DFT results

InAs model cluster In(OH)2(H2O)-AsH2 at the third transition state of its indium–arsenic bond cleavage by H2SO4 in aqueous medium, 3 further explicit waters, etchant at 1 mol/L, its parts already together, a path on which the metal first binds the new group; at this point: In-As breaks
functional: B3LYP-D4/C-PCM
In(central)–As(leaving) bond length: 3.239 Å
magnitude of the imaginary frequency ν‡: 59 cm-1

a-InGaO (In:Ga = 2:1), O atom (bonded to 4 In at 2.15 to 2.58 Å), defect-free, quenched sample 6
functional: r²SCAN with semicore states
remark: such values missed their lab check; a learned potential made the glass
nuclear quadrupole coupling constant C_Q of ¹⁷O: 3.63 MHz